[r²SCAN] Sc3AsS3 (Pm-3m), (310) surface: surface energy per unit area = 0.75 J m-2